First-principles data

Q: What does DFT-r2SCAN give for C2/m β-Ga2O3 with 1.67% Ta substitution on the Ga sublattice (6.3×10²⁰ dopants/cm³) (neutral dopant in a periodic supercell, site coordinated by 6 O, undoped r2SCAN lattice parameters, without SOC) (remark: not checked against measurements)?
A: The impurity scattering potential for electrons (rms matrix element times cell volume) at q = 0.56 Å⁻¹ and 0.92 eV from the conduction band edge is 7 eV Å³.

Q: What does DFT-r2SCAN give for Sb-doped 4H-SiC (P6₃mc, 1.0×10²¹ cm⁻³, 2.08% of C sites substituted) (periodic supercell, dopant charge state q = 0, h site next to 4 Si, undoped r2SCAN cell parameters, site point group 3m, SOC not included) (remark: not checked against measurements; another form is close in energy, and other methods may prefer it)?
A: The impurity scattering potential for electrons (rms matrix element times cell volume) at q = 1.18 Å⁻¹ and 0.00 eV from the conduction band edge is 90 eV Å³.

Q: What does HSE06 on r2SCAN geometries give for heavily phosphorus-doped 3C-SiC (F-43m, doping concentration 3.0×10²¹ cm⁻³, 6.25% C-site substitution) (periodic charge-neutral doping, pristine r2SCAN lattice constants, SOC not included) (remark: not checked against measurements)?
A: The impurity scattering potential for electrons (rms matrix element times cell volume) at q = 1.44 Å⁻¹ and 0.00 eV from the conduction band edge is 75 eV Å³.

Task: estimate the DFT-r2SCAN result for InGaZnO4 (R3m) with Si on 6.25% of the Zn sites (7.7×10²⁰ cm⁻³) (crystal with Ga and Zn in separate layers, periodic array of neutral dopants, at the undoped r2SCAN lattice, site symmetry m, no spin-orbit coupling) (remark: not checked against measurements).
Answer: impurity scattering potential for electrons (rms matrix element times cell volume) at q = 0.60 Å⁻¹ and 1.09 eV from the conduction band edge 5 eV Å³

Task: estimate the TASK on r2SCAN geometries result for bulk InP (F-43m) in which 1.56% of the phosphorus sites are occupied by tellurium (impurity density 3.1×10²⁰ cm⁻³) (neutral dopants in a periodic supercell, lattice constants fixed at the undoped r2SCAN+rVV10 values, without SOC) (remark: not checked against measurements).
Answer: impurity scattering potential for electrons (rms matrix element times cell volume) at q = 0.93 Å⁻¹ and 0.88 eV from the conduction band edge 46 eV Å³

Task: estimate the TASK on r2SCAN geometries result for InP (F-43m) with S on 6.25% of the P sites (1.2×10²¹ cm⁻³) (periodic array of neutral dopants, at the undoped r2SCAN+rVV10 lattice, no spin-orbit coupling) (remark: not checked against measurements).
Answer: impurity scattering potential for electrons (rms matrix element times cell volume) at q = 1.07 Å⁻¹ and 0.81 eV from the conduction band edge 56 eV Å³

Q: What does LAK on r2SCAN geometries give for crystalline InAs (F-43m) containing 6.25 Te_As impurities per hundred As sites (1.1×10²¹ cm⁻³) (neutral dopants in a periodic supercell, lattice constants fixed at the undoped r2SCAN+rVV10 values, without SOC) (remark: not checked against measurements)?
A: The impurity scattering potential for electrons (rms matrix element times cell volume) at q = 1.03 Å⁻¹ and 1.19 eV from the conduction band edge is 16 eV Å³.

Q: What does HSE06 on r2SCAN geometries give for SnO2 (P42/mnm) with Cl on 2.08% of the O sites (1.1×10²¹ cm⁻³) (periodic array of neutral dopants, at the undoped r2SCAN lattice, site symmetry mm2, no spin-orbit coupling) (remark: not checked against measurements; another form is close in energy, and other methods may prefer it)?
A: The impurity scattering potential for electrons (rms matrix element times cell volume) at q = 0.65 Å⁻¹ and 1.50 eV from the conduction band edge is 53 eV Å³.

Q: What does LAK on r2SCAN+rVV10 geometries give for 2H-WS2:Br (P63/mmc, 6.25% S-site substitution, [Br] = 2.3×10²¹ cm⁻³) (ordered uncharged dopants in a bulk layered crystal, r2SCAN+rVV10-optimized lattice of the undoped material, spin-orbit effects ignored) (remark: not checked against measurements)?
A: The impurity scattering potential for electrons (rms matrix element times cell volume) at q = 1.14 Å⁻¹ and 0.01 eV from the conduction band edge is 44 eV Å³.

Task: estimate the LAK on r2SCAN geometries result for rhombohedral InGaZnO4 (R3m) with Ti substituting for 11.1% of the In (1.4×10²¹ dopants per cm³) (Ga/Zn layer-ordered crystal, periodic neutral dopants, pristine r2SCAN cell, no SOC) (remark: not checked against measurements; its carriers are neither clearly free nor bound).
Answer: impurity scattering potential for electrons (rms matrix element times cell volume) at q = 0.73 Å⁻¹ and 1.51 eV from the conduction band edge 46 eV Å³

Task: estimate the DFT-r2SCAN result for I-doped β-Ga2O3 (C2/m, 2.78% of O sites substituted, 1.6×10²¹ cm⁻³) (periodic array of neutral dopants, site beside 3 Ga (1 of them tetrahedral), at the undoped r2SCAN lattice, no spin-orbit coupling) (remark: not checked against measurements; forms that distort the whole host were lower).
Answer: impurity scattering potential for electrons (rms matrix element times cell volume) at q = 0.67 Å⁻¹ and 1.21 eV from the conduction band edge 78 eV Å³

Q: What does HSE06 on r2SCAN geometries give for Si-doped Ge (Fd-3m, 6.8×10²⁰ cm⁻³, 1.56 at.% substitutional Si) (periodic neutral impurities, r2SCAN lattice of the undoped host, spin-orbit coupling neglected, conduction band minimum taken at the L point) (remark: not checked against measurements)?
A: The impurity scattering potential for electrons (rms matrix element times cell volume) at q = 0.96 Å⁻¹ and 0.02 eV from the conduction band edge is 16 eV Å³.

Task: estimate the DFT-r2SCAN result for β-Ga2O3 (C2/m) with Zr on 4.17% of the Ga sites (1.6×10²¹ cm⁻³) (periodic array of neutral dopants, site beside 6 O, at the undoped r2SCAN lattice, site symmetry m, no spin-orbit coupling) (remark: not checked against measurements).
Answer: impurity scattering potential for electrons (rms matrix element times cell volume) at q = 0.67 Å⁻¹ and 1.21 eV from the conduction band edge 7 eV Å³

Q: What does TASK on r2SCAN geometries give for Sb-doped Ge (Fd-3m, 2.0×10²⁰ cm⁻³, 0.463 at.% substitutional Sb) (periodic neutral impurities, r2SCAN lattice of the undoped host, spin-orbit coupling neglected, conduction band minimum taken at the L point) (remark: not checked against measurements)?
A: The impurity scattering potential for electrons (rms matrix element times cell volume) at q = 1.11 Å⁻¹ and 0.03 eV from the conduction band edge is 22 eV Å³.

Q: What does DFT-r2SCAN give for heavily titanium-doped ZnO (P63mc, 6.25% of the zinc replaced, 2.6×10²¹ dopant atoms/cm³) (periodic charge-neutral doping, pristine r2SCAN lattice constants, SOC not included) (remark: not checked against measurements)?
A: The impurity scattering potential for electrons (rms matrix element times cell volume) at q = 0.60 Å⁻¹ and 1.05 eV from the conduction band edge is 21 eV Å³.

Task: estimate the DFT-r2SCAN result for Nb-doped InGaZnO4 (R3m, 6.25% of Zn sites, 7.7×10²⁰ cm⁻³) (Ga/Zn layer-ordered crystal, periodic neutral dopants, pristine r2SCAN cell, no SOC) (remark: not checked against measurements; dopant states pin the Fermi level, so the carrier count is an estimate).
Answer: impurity scattering potential for electrons (rms matrix element times cell volume) at q = 0.60 Å⁻¹ and 1.09 eV from the conduction band edge 14 eV Å³